Computed values

## FeOs3In12 (space group Amm2)
r2SCAN meta-GGA results
average distance between Fe and its 9 nearest neighbours: 2.721 angstrom